Simulation summary

| compound | symmetry | case | functional | remark | result |
|---|---|---|---|---|---|
| Ruddlesden-Popper Sr₃Fe₂O₆ | - | Cd at the Fe position (Cd_Fe), 1 out of 8 | vdW-DF2 | not the ground state; doubtful: it includes the strain energy of another functional's geometry | substitutional energy 1.4 eV |
| monoclinic ScNbO₄ | C2/c, #15 | - | WC | doubtful: it includes the strain energy of another functional's geometry | enthalpy of formation -3.2 eV atom⁻¹ |